Relaxed structures from a DFT study of interstitial O near the interface of SiO2 on 4H-SiC(11-20)

They can include metastable forms and reference structures, such as a clean host or a free molecule. Learned potentials proposed many of the starting structures, and made any amorphous part.

A periodic cell (C80H4O58Si106, charge -1, net moment 1 μB), relaxed in r2SCAN:
248
Lattice="10.6618 0 0 0 10.0772 0 0.455 0.5969 26.1351" pbc="T T T"
C 8.139 2.138 0.523
Si 4.607 5.315 0.515
C 2.819 1.977 0.606
C 6.468 9.556 0.629
Si 2.843 0.066 0.659
Si 8.164 0.238 0.717
Si 6.353 2.76 0.748
Si 1.041 2.598 0.776
C 0.968 4.503 0.785
C 6.374 4.623 0.779
Si 9.963 5.338 0.792
C 10.081 7.208 0.769
Si 6.45 7.662 0.755
C 1.11 9.478 0.769
Si 1.21 7.645 0.917
C 4.804 7.054 1.135
Si 9.045 2.739 2.138
Si 0.157 0.167 2.233
Si 5.472 0.167 2.164
C 5.484 2.056 2.243
Si 3.715 2.687 2.156
C 3.716 4.564 2.175
C 9.047 9.666 2.243
C 0.139 2.05 2.276
C 9.052 4.625 2.274
Si 1.963 5.153 2.283
Si 7.266 5.24 2.29
C 7.361 7.124 2.297
Si 9.103 7.775 2.269
C 3.697 9.633 2.259
C 2.012 7.032 2.41
Si 3.74 7.751 2.372
C 2.817 2.077 3.748
C 8.15 2.096 3.724
Si 4.588 5.208 3.739
C 6.379 9.627 3.738
Si 2.822 0.193 3.775
Si 8.149 0.203 3.762
Si 1.038 2.689 3.797
Si 6.366 2.698 3.769
C 1.041 4.567 3.822
C 6.368 4.586 3.804
Si 9.938 5.219 3.807
C 9.959 7.121 3.819
Si 1.069 7.722 3.849
Si 6.405 7.738 3.793
C 1.054 9.614 3.784
C 4.636 7.106 3.877
Si 0.152 0.175 5.315
Si 5.482 0.177 5.289
C 0.145 2.065 5.334
C 5.481 2.07 5.315
Si 3.702 2.697 5.29
Si 9.033 2.701 5.289
C 3.71 4.581 5.313
C 9.036 4.588 5.335
Si 1.937 5.207 5.338
Si 7.257 5.217 5.328
C 7.279 7.113 5.341
Si 9.047 7.74 5.331
C 3.707 9.624 5.323
C 9.033 9.632 5.312
C 1.948 7.104 5.379
Si 3.722 7.732 5.363
Si 8.143 0.179 6.844
C 2.81 2.071 6.843
C 8.141 2.073 6.842
C 6.368 9.623 6.845
Si 2.815 0.178 6.85
Si 1.033 2.693 6.865
Si 6.363 2.694 6.851
C 1.039 4.58 6.878
C 6.37 4.582 6.869
Si 4.595 5.212 6.85
Si 9.926 5.215 6.862
C 4.607 7.106 6.889
C 9.933 7.112 6.873
Si 1.046 7.733 6.882
Si 6.378 7.733 6.86
C 1.037 9.622 6.865
C 5.471 2.068 8.398
C 10.8 2.07 8.414
Si 3.693 2.691 8.378
Si 9.025 2.695 8.385
C 3.704 4.578 8.396
C 9.035 4.583 8.398
Si 1.929 5.211 8.406
Si 7.259 5.213 8.396
C 1.935 7.107 8.417
C 7.267 7.108 8.399
Si 3.71 7.729 8.399
Si 9.039 7.734 8.396
C 3.697 9.619 8.396
C 9.027 9.624 8.391
Si 5.473 10.251 8.382
Si 10.803 10.254 8.396
C 2.797 2.062 9.913
C 8.129 2.069 9.93
Si 6.353 2.69 9.939
C 1.04 4.58 9.95
C 6.371 4.578 9.938
Si 4.595 5.206 9.929
Si 9.927 5.212 9.924
C 4.604 7.1 9.923
C 9.934 7.108 9.932
Si 1.043 7.733 9.938
Si 6.377 7.731 9.922
C 1.023 9.625 9.942
C 6.356 9.621 9.929
Si 2.801 10.247 9.927
Si 8.133 10.251 9.922
Si 1.023 2.693 9.955
Si 3.674 2.681 11.442
Si 3.713 7.714 11.441
C 5.451 2.067 11.488
C 10.78 2.083 11.524
Si 9.01 2.694 11.465
C 3.705 4.563 11.467
C 9.043 4.581 11.46
Si 1.939 5.211 11.48
Si 7.266 5.208 11.465
C 1.938 7.106 11.466
C 7.289 7.106 11.451
Si 9.058 7.738 11.463
C 3.685 9.605 11.471
C 9.014 9.625 11.462
Si 5.449 10.253 11.462
Si 10.789 10.261 11.479
C 2.739 2.034 12.926
C 4.657 7.035 12.911
C 8.09 2.049 12.998
Si 6.336 2.686 13.042
C 6.385 4.568 13.021
Si 4.605 5.158 13.006
Si 9.958 5.233 12.971
C 9.961 7.116 13.006
Si 1.078 7.745 13.008
Si 6.39 7.738 12.956
C 1.002 9.623 13.016
C 6.309 9.629 12.997
Si 2.77 10.232 13.002
Si 8.086 10.229 12.991
Si 1.022 2.728 13.076
C 1.088 4.622 13.052
Si 3.574 2.59 14.447
Si 8.972 2.737 14.447
Si 3.862 7.674 14.407
C 9.043 4.613 14.478
Si 7.295 5.298 14.492
C 2.078 7.201 14.519
C 7.269 7.155 14.497
Si 9.025 7.703 14.527
C 3.723 9.515 14.498
C 8.988 9.559 14.471
Si 10.693 10.227 14.51
C 5.362 2.031 14.573
C 10.713 2.042 14.608
C 3.731 4.494 14.59
Si 1.995 5.322 14.598
Si 5.455 10.211 14.594
H 8.498 9.934 15.377
H 2.873 2.08 15.643
O 4.763 7.246 15.741
O 0.962 5.039 15.824
O 9.705 6.924 15.848
O 3.059 9.448 15.828
O 6.208 9.443 15.843
O 5.468 2.687 15.888
O 6.446 4.995 15.854
Si 10.019 5.314 15.916
Si 1.76 8.397 15.933
O 0.564 9.486 15.859
O 0.304 2.415 16.034
O 8.421 2.354 15.961
Si 4.995 4.282 15.984
Si 6.305 7.793 15.971
Si 9.637 2.812 16.965
O 9.589 4.437 17.222
O 1.516 7.545 17.266
O 4.363 4.62 17.413
O 6.971 7.413 17.407
O 9.554 2.1 18.378
Si 1.641 7.728 18.857
Si 7.105 8.11 18.883
O 5.794 9.073 18.896
Si 4.533 4.263 18.971
O 3.228 8 19.015
O 8.557 8.834 18.989
O 3.896 2.833 19.258
O 0.573 8.857 19.328
O 3.609 10.438 19.305
O 6.091 4.24 19.361
Si 4.325 9.038 19.571
O 1.338 6.362 19.678
O 3.759 5.346 19.852
Si 9.261 2.11 19.969
Si 9.792 9.171 20.01
Si 3.255 1.666 20.137
O 1.666 1.909 20.242
O 7.023 7.143 20.17
O 7.737 2.479 20.312
O 9.642 0.633 20.45
Si 6.78 3.706 20.732
Si 2.414 5.666 20.683
O 10.164 3.179 20.766
O 4.542 8.7 21.113
Si 0.997 2.925 21.309
O 1.78 4.339 21.329
O 7.524 4.953 21.412
O 9.721 8.364 21.398
Si 6.994 6.459 21.649
O 3.772 1.542 21.657
O 5.67 3.229 21.784
O 2.866 6.693 21.831
O 5.488 6.581 22.248
Si 4.186 7.564 22.2
Si 4.951 2.057 22.626
O 8.008 7.077 22.746
O 1.05 2.262 22.789
Si 8.992 8.354 22.842
O 5.966 0.862 22.935
O 8.093 9.647 23.135
O 3.753 8.436 23.467
Si 7.232 0.682 23.93
O 8.07 2.073 23.932
O 4.393 2.613 24.017
O 10.071 3.751 24.018
O 10.136 8.238 23.988
Si 0.873 3.092 24.175
O 2.241 3.96 24.356
O 7.647 4.617 24.416
Si 8.668 3.341 24.749
Si 3.639 3.493 25.134
Si 3.842 8.262 25.065
O 4.918 7.056 25.182
Si 10.331 8.954 25.427
O 6.527 10.466 25.381
Si 7.831 5.833 25.519
O 1.017 9.914 25.527
O 9.21 10.125 25.544
O 0.748 2.422 25.649
O 4.417 4.797 25.575
O 7.602 7.477 25.566
O 3.965 9.822 25.602
H 6.081 2.863 25.711
O 9.447 5.63 25.669
O 2.468 7.674 25.74
H 1.955 5.481 26.047

A periodic cell (C80H4O58Si106, charge -1, net moment 1 μB), relaxed in r2SCAN:
248
Lattice="10.6618 0 0 0 10.0772 0 0.455 0.5969 26.1351" pbc="T T T"
Si 2.79 0.148 0.634
C 2.816 2.062 0.598
C 8.12 2.084 0.554
C 4.576 7.091 0.646
Si 8.118 0.201 0.742
Si 4.599 5.194 0.67
Si 9.846 5.327 0.708
C 10.044 7.194 0.743
Si 6.38 7.656 0.713
C 6.411 9.544 0.659
Si 1.012 2.622 0.765
Si 6.343 2.737 0.76
C 0.892 4.517 0.751
C 6.341 4.592 0.816
C 1.074 9.493 0.764
Si 1.169 7.648 0.881
Si 9.016 2.723 2.138
Si 0.12 0.159 2.227
Si 5.439 0.168 2.17
Si 3.701 2.68 2.179
C 3.678 4.562 2.219
Si 3.725 7.707 2.237
Si 9.043 7.75 2.238
C 3.67 9.614 2.205
C 9.015 9.639 2.249
C 0.116 2.045 2.265
C 5.462 2.048 2.267
C 9.015 4.612 2.252
Si 1.898 5.154 2.259
Si 7.237 5.216 2.288
C 7.268 7.106 2.279
C 1.984 7.025 2.369
Si 2.799 0.166 3.747
C 2.794 2.059 3.742
C 8.13 2.083 3.73
C 6.35 9.617 3.738
Si 8.123 0.189 3.763
Si 1.012 2.676 3.787
Si 6.347 2.686 3.782
C 1.012 4.556 3.807
C 6.344 4.572 3.816
Si 4.571 5.196 3.763
Si 9.904 5.205 3.782
C 4.608 7.098 3.779
C 9.919 7.106 3.79
Si 1.038 7.711 3.816
Si 6.376 7.73 3.784
C 1.027 9.603 3.771
Si 0.131 0.164 5.306
Si 5.461 0.168 5.287
C 0.127 2.055 5.327
C 5.46 2.059 5.323
Si 3.683 2.683 5.288
Si 9.014 2.691 5.288
C 3.684 4.572 5.314
C 9.016 4.578 5.325
Si 1.91 5.199 5.325
Si 7.237 5.206 5.328
C 1.921 7.095 5.35
C 7.252 7.103 5.331
Si 3.697 7.721 5.303
Si 9.023 7.728 5.315
C 3.686 9.611 5.299
C 9.012 9.62 5.309
Si 2.797 0.166 6.835
Si 8.126 0.17 6.841
C 2.793 2.06 6.837
C 8.124 2.065 6.842
Si 4.576 5.204 6.846
C 4.583 7.099 6.846
Si 6.358 7.726 6.849
C 6.349 9.615 6.84
Si 1.016 2.684 6.858
Si 6.347 2.686 6.853
C 1.021 4.572 6.869
C 6.351 4.574 6.87
Si 9.908 5.207 6.852
C 9.914 7.103 6.858
Si 1.028 7.724 6.865
C 1.019 9.613 6.855
C 5.457 2.062 8.399
C 10.787 2.064 8.408
Si 3.679 2.684 8.374
Si 9.011 2.689 8.383
C 3.688 4.573 8.391
C 9.02 4.577 8.392
Si 1.913 5.205 8.398
Si 7.244 5.207 8.393
C 1.918 7.101 8.402
C 7.249 7.102 8.389
Si 3.694 7.723 8.374
Si 9.024 7.728 8.386
C 3.683 9.612 8.382
C 9.013 9.617 8.386
Si 5.459 10.245 8.378
Si 10.79 10.247 8.389
C 2.786 2.058 9.909
C 8.118 2.065 9.928
Si 1.012 2.689 9.949
Si 6.342 2.687 9.938
C 1.028 4.576 9.945
C 6.359 4.575 9.938
Si 4.583 5.203 9.924
Si 9.915 5.208 9.92
C 4.59 7.097 9.905
C 9.922 7.104 9.925
Si 1.032 7.729 9.931
Si 6.365 7.727 9.916
C 1.012 9.621 9.936
C 6.344 9.617 9.923
Si 2.79 10.242 9.918
Si 8.122 10.247 9.919
Si 3.666 2.68 11.437
C 7.279 7.105 11.446
Si 3.704 7.713 11.431
C 5.443 2.067 11.486
C 10.772 2.081 11.517
Si 9.001 2.692 11.463
C 3.695 4.562 11.465
C 9.034 4.58 11.458
Si 1.929 5.21 11.477
Si 7.256 5.208 11.465
C 1.929 7.104 11.464
Si 9.05 7.736 11.46
C 3.676 9.603 11.461
C 9.006 9.623 11.459
Si 5.442 10.252 11.457
Si 10.781 10.258 11.476
C 2.734 2.036 12.921
C 4.649 7.037 12.906
C 8.083 2.049 12.999
Si 6.329 2.69 13.04
C 6.378 4.572 13.023
Si 4.596 5.16 13.007
Si 9.949 5.232 12.971
C 9.954 7.115 13.006
Si 1.074 7.744 13.014
Si 6.383 7.74 12.954
C 0.997 9.621 13.015
C 6.304 9.631 12.992
Si 2.764 10.233 12.994
Si 8.082 10.229 12.991
Si 1.016 2.726 13.067
C 1.081 4.623 13.053
Si 3.566 2.596 14.445
Si 8.971 2.735 14.446
Si 3.859 7.681 14.406
C 9.036 4.614 14.48
Si 7.286 5.303 14.499
C 2.075 7.207 14.535
C 7.263 7.163 14.5
Si 9.021 7.705 14.529
C 3.719 9.523 14.487
C 8.987 9.56 14.472
Si 10.696 10.22 14.517
C 5.354 2.042 14.569
C 10.716 2.039 14.593
C 3.724 4.5 14.595
Si 1.992 5.327 14.603
Si 5.446 10.224 14.582
H 8.496 9.935 15.378
H 2.869 2.083 15.64
O 4.765 7.267 15.741
O 0.959 5.054 15.83
O 3.058 9.475 15.815
O 6.2 9.473 15.838
O 5.47 2.694 15.883
O 6.437 5.008 15.863
Si 10.014 5.317 15.918
O 9.703 6.927 15.854
O 0.56 9.469 15.869
O 8.441 2.346 15.966
O 0.327 2.432 16.004
Si 4.988 4.286 15.997
Si 6.304 7.825 15.973
Si 1.779 8.404 15.965
Si 9.67 2.81 16.951
O 9.593 4.432 17.221
O 1.639 7.589 17.34
O 4.357 4.619 17.428
O 6.979 7.499 17.41
O 9.658 2.076 18.351
Si 1.731 7.797 18.941
Si 7.207 8.123 18.907
Si 4.554 4.295 18.995
O 8.628 8.92 18.963
O 5.877 9.021 19.149
O 3.311 8.054 19.169
O 3.974 2.846 19.306
O 0.645 8.939 19.331
O 6.122 4.305 19.353
O 3.748 10.463 19.516
O 1.4 6.481 19.83
Si 4.406 9.044 19.817
Si 9.317 2.13 19.931
O 3.755 5.363 19.872
Si 9.857 9.233 20.003
O 7.311 7.044 20.085
Si 3.316 1.729 20.236
O 1.721 1.964 20.25
O 7.765 2.448 20.179
O 9.714 0.683 20.474
O 10.192 3.225 20.724
Si 6.855 3.684 20.664
Si 2.475 5.714 20.789
Si 1.013 2.968 21.305
O 7.712 4.849 21.346
O 1.787 4.385 21.377
O 9.777 8.431 21.387
O 4.52 8.734 21.388
Si 7.195 6.36 21.556
O 5.766 3.232 21.741
O 3.753 1.7 21.788
O 5.637 6.462 21.981
O 3.014 6.636 22.003
Si 4.395 7.432 22.35
Si 5.011 2.17 22.681
O 8.193 6.966 22.661
O 1.037 2.274 22.772
Si 9.024 8.332 22.813
O 5.959 0.926 23.003
O 7.977 9.509 23.134
O 4.328 7.995 23.848
Si 7.234 0.613 23.956
O 8.205 1.906 23.961
O 4.521 2.856 24.042
O 10.162 8.277 23.963
O 10.074 3.729 24.064
Si 0.878 3.086 24.166
O 2.232 3.981 24.332
O 7.594 4.348 24.491
O 6.315 6.364 24.494
Si 8.699 3.217 24.79
Si 3.635 3.63 25.134
Si 7.618 5.807 25.359
Si 3.976 8.359 25.369
Si 10.278 8.945 25.425
O 6.482 10.441 25.404
O 0.958 9.917 25.54
O 3.866 10 25.493
O 0.785 2.398 25.636
O 4.257 5.061 25.559
O 9.291 5.635 25.619
O 9.146 10.095 25.56
O 7.713 7.573 25.654
O 2.495 7.731 25.714
H 6 2.826 25.779
H 1.888 5.498 26.018

A periodic cell (C80H4O58Si106, charge -1, net moment 1 μB), relaxed in r2SCAN:
248
Lattice="10.6618 0 0 0 10.0772 0 0.455 0.5969 26.1351" pbc="T T T"
Si 2.791 0.148 0.634
C 2.816 2.062 0.599
C 8.12 2.083 0.554
C 4.576 7.091 0.646
Si 8.119 0.2 0.742
Si 4.599 5.194 0.67
Si 9.846 5.327 0.708
C 10.044 7.194 0.743
Si 6.38 7.656 0.714
C 6.411 9.544 0.659
Si 1.012 2.622 0.765
Si 6.343 2.736 0.759
C 0.893 4.517 0.751
C 6.342 4.592 0.816
C 1.074 9.493 0.764
Si 1.169 7.648 0.881
Si 9.016 2.722 2.138
Si 0.12 0.159 2.227
Si 5.439 0.168 2.171
Si 3.702 2.679 2.179
C 3.678 4.562 2.22
Si 3.725 7.706 2.237
Si 9.043 7.75 2.239
C 3.67 9.613 2.205
C 9.015 9.639 2.25
C 0.116 2.044 2.265
C 5.462 2.048 2.267
C 9.015 4.611 2.252
Si 1.898 5.154 2.259
Si 7.237 5.216 2.288
C 7.268 7.106 2.279
C 1.984 7.025 2.369
Si 2.799 0.165 3.747
C 2.794 2.059 3.742
C 8.13 2.082 3.73
C 6.351 9.617 3.738
Si 8.123 0.189 3.764
Si 1.012 2.676 3.787
Si 6.347 2.686 3.782
C 1.012 4.556 3.808
C 6.344 4.572 3.817
Si 4.571 5.196 3.763
Si 9.905 5.205 3.782
C 4.608 7.097 3.779
C 9.919 7.106 3.791
Si 1.038 7.711 3.817
Si 6.377 7.73 3.784
C 1.028 9.602 3.771
Si 0.132 0.163 5.306
Si 5.462 0.168 5.287
C 0.127 2.055 5.327
C 5.461 2.059 5.324
Si 3.683 2.682 5.288
Si 9.014 2.69 5.288
C 3.684 4.572 5.315
C 9.016 4.577 5.325
Si 1.91 5.198 5.325
Si 7.238 5.206 5.329
C 7.252 7.103 5.331
Si 3.698 7.72 5.304
Si 9.024 7.728 5.315
C 3.687 9.611 5.299
C 9.013 9.619 5.309
C 1.921 7.094 5.35
Si 2.798 0.165 6.835
Si 8.127 0.17 6.841
C 2.794 2.06 6.837
C 8.125 2.064 6.842
Si 4.577 5.203 6.846
C 4.584 7.099 6.846
Si 6.359 7.726 6.849
C 6.35 9.615 6.84
Si 1.016 2.684 6.858
Si 6.347 2.685 6.854
C 1.021 4.572 6.869
C 6.352 4.574 6.87
Si 9.908 5.206 6.852
C 9.914 7.103 6.858
Si 1.028 7.723 6.865
C 1.02 9.613 6.855
C 5.457 2.062 8.399
C 10.787 2.064 8.409
Si 3.679 2.684 8.374
Si 9.011 2.689 8.383
C 3.689 4.572 8.392
C 9.021 4.577 8.392
Si 1.914 5.205 8.398
Si 7.244 5.207 8.394
C 1.919 7.101 8.402
C 7.25 7.102 8.389
Si 3.695 7.723 8.375
Si 9.025 7.727 8.387
C 3.683 9.611 8.382
C 9.013 9.617 8.386
Si 5.46 10.245 8.378
Si 10.79 10.247 8.39
C 2.787 2.057 9.909
C 8.119 2.065 9.928
Si 1.012 2.688 9.949
Si 6.343 2.686 9.938
C 1.029 4.576 9.945
C 6.359 4.575 9.938
Si 4.583 5.202 9.925
Si 9.915 5.208 9.92
C 4.59 7.097 9.905
C 9.922 7.103 9.925
Si 1.032 7.728 9.931
Si 6.366 7.727 9.916
C 1.012 9.62 9.936
C 6.345 9.617 9.924
Si 2.791 10.241 9.918
Si 8.123 10.246 9.919
Si 3.667 2.68 11.438
C 7.28 7.104 11.447
Si 3.704 7.712 11.431
C 5.443 2.067 11.486
C 10.772 2.08 11.517
Si 9.002 2.692 11.463
C 3.696 4.562 11.465
C 9.034 4.58 11.458
Si 1.929 5.209 11.478
Si 7.256 5.207 11.465
C 1.929 7.104 11.464
Si 9.051 7.735 11.46
C 3.677 9.603 11.461
C 9.006 9.622 11.46
Si 5.442 10.252 11.458
Si 10.782 10.258 11.477
C 2.735 2.036 12.922
C 4.649 7.037 12.906
C 8.083 2.049 12.999
Si 6.33 2.689 13.041
C 6.378 4.572 13.023
Si 4.597 5.16 13.007
Si 9.95 5.232 12.971
C 9.955 7.115 13.006
Si 1.074 7.744 13.014
Si 6.384 7.74 12.955
C 0.998 9.621 13.015
C 6.304 9.631 12.992
Si 2.764 10.233 12.995
Si 8.083 10.229 12.991
Si 1.017 2.726 13.067
C 1.081 4.622 13.053
Si 3.566 2.596 14.445
Si 8.972 2.734 14.446
Si 3.86 7.681 14.406
C 9.037 4.614 14.48
Si 7.287 5.303 14.499
C 2.076 7.207 14.535
C 7.263 7.163 14.5
Si 9.022 7.704 14.529
C 3.719 9.522 14.487
C 8.987 9.56 14.473
Si 10.697 10.219 14.517
C 5.354 2.041 14.569
C 10.716 2.039 14.594
C 3.725 4.499 14.595
Si 1.992 5.327 14.603
Si 5.446 10.224 14.583
H 8.497 9.935 15.379
H 2.87 2.083 15.64
O 4.766 7.267 15.741
O 0.959 5.053 15.83
O 3.058 9.474 15.815
O 6.2 9.472 15.838
O 5.471 2.694 15.884
O 6.438 5.007 15.863
Si 10.014 5.316 15.918
O 9.704 6.927 15.854
O 0.561 9.468 15.869
O 8.441 2.345 15.966
O 0.328 2.431 16.004
Si 4.989 4.286 15.997
Si 6.304 7.825 15.973
Si 1.78 8.403 15.966
Si 9.67 2.809 16.952
O 9.593 4.431 17.221
O 1.639 7.588 17.34
O 4.358 4.62 17.428
O 6.981 7.498 17.41
O 9.657 2.075 18.351
Si 1.73 7.798 18.941
Si 7.208 8.121 18.907
Si 4.554 4.298 18.995
O 8.628 8.92 18.963
O 3.31 8.058 19.168
O 5.879 9.017 19.152
O 3.967 2.852 19.308
O 0.644 8.94 19.33
O 6.122 4.302 19.354
O 3.756 10.467 19.514
O 1.401 6.482 19.832
Si 4.406 9.045 19.817
Si 9.318 2.13 19.931
O 3.759 5.37 19.871
Si 9.857 9.233 20.003
O 7.316 7.041 20.084
Si 3.316 1.729 20.237
O 7.765 2.447 20.18
O 1.72 1.958 20.251
O 9.714 0.684 20.474
O 10.194 3.226 20.724
Si 6.855 3.684 20.666
Si 2.478 5.714 20.789
Si 1.014 2.966 21.304
O 7.711 4.848 21.348
O 1.792 4.382 21.373
O 9.777 8.431 21.387
O 4.516 8.735 21.389
Si 7.196 6.359 21.556
O 5.765 3.232 21.741
O 3.752 1.7 21.788
O 5.638 6.466 21.979
O 3.015 6.635 22.005
Si 4.395 7.433 22.35
Si 5.011 2.169 22.681
O 8.194 6.965 22.661
O 1.038 2.275 22.773
Si 9.024 8.332 22.814
O 5.959 0.926 23.004
O 7.978 9.509 23.134
O 4.329 7.996 23.849
Si 7.235 0.612 23.956
O 8.206 1.905 23.962
O 4.521 2.856 24.043
O 10.163 8.277 23.963
O 10.074 3.729 24.064
Si 0.879 3.086 24.166
O 2.232 3.982 24.332
O 7.595 4.347 24.491
O 6.316 6.362 24.492
Si 8.699 3.217 24.791
Si 3.635 3.631 25.134
Si 7.618 5.806 25.359
Si 3.976 8.359 25.37
Si 10.279 8.944 25.425
O 6.483 10.441 25.404
O 0.959 9.916 25.54
O 3.866 9.999 25.493
O 0.785 2.398 25.636
O 4.257 5.06 25.56
O 9.291 5.636 25.62
O 9.146 10.094 25.56
O 7.713 7.572 25.654
O 2.495 7.73 25.714
H 5.999 2.824 25.78
H 1.888 5.497 26.019

A periodic cell (C80H4O58Si106), relaxed in r2SCAN:
248
Lattice="10.6618 0 0 0 10.0772 0 0.455 0.5969 26.1351" pbc="T T T"
C 8.015 2.219 0.546
C 4.583 7.231 0.514
Si 2.776 0.225 0.634
C 2.797 2.131 0.601
Si 6.421 7.737 0.629
Si 8.092 0.303 0.734
C 0.871 4.57 0.704
Si 9.806 5.408 0.661
C 10.04 7.267 0.725
C 6.418 9.604 0.658
Si 0.98 2.671 0.76
Si 6.178 2.765 0.818
C 1.07 9.553 0.772
Si 1.172 7.705 0.863
C 5.638 4.563 1.223
Si 8.973 2.779 2.128
Si 5.444 0.144 2.196
Si 0.107 0.204 2.227
Si 3.717 2.654 2.205
C 3.954 4.496 2.229
C 8.92 4.664 2.171
Si 2.004 5.181 2.155
C 7.242 7.136 2.217
Si 3.755 7.71 2.178
Si 9.031 7.794 2.219
C 3.672 9.622 2.18
C 8.997 9.692 2.226
C 5.445 1.985 2.312
C 0.082 2.094 2.254
Si 7.094 5.259 2.308
C 2.017 7.039 2.318
Si 2.801 0.17 3.738
C 2.782 2.066 3.741
C 8.127 2.107 3.725
C 1.062 4.582 3.727
Si 9.901 5.238 3.721
C 4.618 7.105 3.748
C 6.361 9.618 3.749
Si 8.125 0.213 3.765
Si 1.01 2.701 3.771
Si 6.346 2.688 3.808
Si 4.625 5.203 3.813
C 9.922 7.134 3.756
Si 1.053 7.722 3.787
Si 6.381 7.742 3.771
C 1.028 9.618 3.75
C 6.375 4.579 3.886
Si 0.143 0.178 5.3
Si 5.466 0.173 5.296
C 0.137 2.074 5.314
C 5.461 2.065 5.334
Si 3.683 2.691 5.293
Si 9.027 2.707 5.283
C 3.688 4.582 5.32
C 9.057 4.595 5.297
Si 1.919 5.214 5.3
C 1.926 7.108 5.324
C 7.268 7.113 5.314
Si 3.706 7.731 5.286
Si 9.036 7.745 5.305
C 3.691 9.619 5.287
C 9.023 9.637 5.298
Si 7.278 5.218 5.357
Si 2.806 0.173 6.835
Si 8.137 0.182 6.839
C 2.801 2.068 6.837
C 8.136 2.078 6.834
C 1.038 4.584 6.85
Si 9.931 5.219 6.842
C 4.593 7.108 6.831
C 9.925 7.116 6.845
Si 6.37 7.735 6.844
C 1.028 9.624 6.845
C 6.36 9.623 6.84
Si 1.026 2.695 6.854
Si 6.357 2.695 6.864
C 6.37 4.584 6.88
Si 4.59 5.213 6.854
Si 1.039 7.735 6.854
C 5.468 2.068 8.404
C 10.798 2.072 8.403
Si 3.69 2.689 8.379
Si 9.023 2.697 8.382
C 3.702 4.579 8.393
C 9.035 4.586 8.382
Si 1.927 5.212 8.392
Si 7.257 5.214 8.405
C 1.928 7.109 8.392
C 7.259 7.11 8.386
Si 3.705 7.729 8.371
Si 9.035 7.735 8.384
C 3.693 9.618 8.379
C 9.023 9.625 8.382
Si 5.47 10.251 8.385
Si 10.8 10.255 8.388
C 2.798 2.061 9.911
C 8.131 2.07 9.927
Si 6.354 2.69 9.947
C 1.04 4.581 9.938
C 6.371 4.579 9.945
Si 4.594 5.206 9.931
Si 9.927 5.213 9.918
C 4.599 7.101 9.903
C 9.931 7.108 9.922
Si 1.041 7.733 9.93
Si 6.375 7.732 9.92
C 1.022 9.625 9.933
C 6.354 9.621 9.929
Si 2.8 10.245 9.922
Si 8.133 10.251 9.921
Si 1.024 2.693 9.95
Si 3.677 2.68 11.444
Si 3.712 7.714 11.435
C 5.454 2.067 11.494
C 10.784 2.082 11.518
Si 9.013 2.693 11.466
C 3.706 4.563 11.469
C 9.045 4.581 11.458
Si 1.939 5.211 11.479
Si 7.266 5.208 11.473
C 1.937 7.105 11.464
C 7.286 7.106 11.454
Si 9.058 7.737 11.463
C 3.686 9.604 11.467
C 9.015 9.624 11.461
Si 5.451 10.252 11.469
Si 10.792 10.259 11.478
C 2.746 2.033 12.928
C 4.654 7.036 12.914
C 8.093 2.047 13.002
C 6.387 4.569 13.031
Si 4.605 5.158 13.014
Si 9.959 5.23 12.976
C 9.96 7.112 13.011
Si 1.08 7.742 13.018
Si 6.39 7.738 12.967
C 1.007 9.619 13.018
C 6.311 9.629 13.007
Si 2.774 10.23 13.005
Si 8.091 10.226 12.995
Si 1.028 2.724 13.072
Si 6.339 2.686 13.053
C 1.09 4.621 13.055
Si 3.862 7.674 14.417
Si 3.576 2.59 14.455
Si 8.98 2.728 14.451
C 9.046 4.607 14.487
Si 7.296 5.296 14.506
C 2.077 7.203 14.548
C 7.269 7.155 14.518
Si 9.029 7.698 14.538
C 3.727 9.516 14.507
C 8.994 9.554 14.476
Si 10.702 10.218 14.516
C 5.365 2.034 14.589
C 10.724 2.035 14.599
C 3.732 4.495 14.604
Si 1.997 5.321 14.609
Si 5.458 10.213 14.608
H 8.503 9.933 15.381
H 2.873 2.077 15.647
O 0.967 5.042 15.839
O 4.764 7.246 15.754
O 3.065 9.46 15.838
O 5.469 2.692 15.905
O 6.449 4.998 15.872
Si 10.021 5.302 15.928
O 9.707 6.915 15.866
O 6.207 9.446 15.866
O 0.565 9.475 15.873
O 8.447 2.334 15.972
O 0.335 2.414 16.017
Si 4.996 4.288 16.003
Si 6.302 7.796 15.997
Si 1.774 8.402 15.975
Si 9.676 2.788 16.959
O 9.605 4.41 17.234
O 4.381 4.643 17.444
O 1.583 7.613 17.366
O 6.939 7.438 17.464
O 9.645 2.037 18.362
Si 7.151 8.111 18.937
Si 4.569 4.33 19.007
Si 1.669 7.78 18.965
O 8.575 8.896 18.968
O 5.822 9.011 19.121
O 3.239 8.076 19.202
O 4.01 2.871 19.319
O 6.135 4.388 19.399
O 0.566 8.877 19.442
O 3.74 10.49 19.544
O 1.373 6.442 19.837
Si 4.362 9.053 19.805
Si 9.301 2.106 19.936
O 3.756 5.378 19.903
Si 9.762 9.194 20.046
Si 3.311 1.768 20.235
O 1.713 1.981 20.235
O 7.759 2.487 20.192
O 7.264 7.16 20.258
O 9.639 0.647 20.521
O 10.176 3.204 20.725
Si 6.869 3.728 20.686
Si 2.455 5.7 20.801
Si 0.995 2.956 21.309
O 1.773 4.371 21.402
O 7.727 4.903 21.401
O 9.534 8.336 21.412
O 4.532 8.715 21.366
Si 7.137 6.368 21.653
O 3.716 1.789 21.798
O 5.782 3.284 21.764
O 2.98 6.643 22.015
O 5.615 6.464 22.134
Si 4.343 7.457 22.358
Si 4.976 2.245 22.688
O 0.965 2.237 22.769
Si 8.953 8.405 22.904
O 5.879 0.966 23.014
O 8.096 6.919 23.012
O 7.89 9.562 23.168
O 4.304 8.086 23.825
Si 7.154 0.703 23.972
O 8.078 2.029 23.964
O 4.523 2.964 24.045
O 10.152 8.393 23.966
O 10.042 3.752 24.066
Si 0.821 3.056 24.161
O 2.168 3.948 24.286
O 7.654 4.546 24.377
O 6.164 6.269 24.726
Si 8.634 3.33 24.782
Si 7.808 6.191 24.753
Si 3.565 3.689 25.112
Si 3.933 8.537 25.318
Si 10.262 9.058 25.446
O 3.8 10.164 25.416
O 6.433 10.521 25.424
O 4.006 5.198 25.483
O 9.272 5.808 25.515
O 7.814 7.762 25.532
O 0.956 9.994 25.546
O 9.157 10.248 25.534
O 0.731 2.426 25.656
O 2.484 7.847 25.668
H 5.936 2.911 25.751
H 1.824 5.527 25.936
Si 5.259 6.074 26.041
